DFT results

polar o-ZrO$_{2}$ with 6.25% of the cations replaced by Dy and 1.56% of the O sites left vacant as compensation, mechanically free, single Zr$_{30}$Dy$_{2}$O$_{63}$ SQS, monodomain, long axis as 1, polarization as 3, sign of P taken from the fluorite reference by HSE06 hybrid DFT (remark: not checked against measurements) → elastic modulus C44 83 GPa, elastic modulus C55 70 GPa, elastic modulus C66 106 GPa
gas-phase negative ion formation via e⁻ + AlCl₂(SH) → AlCl(SH) + Cl⁻ by r²SCAN-D4//ωB97X-D3(BJ) (remark: not checked against measurements) → thermochemical threshold E$_{th}$(0 K) 1.31 eV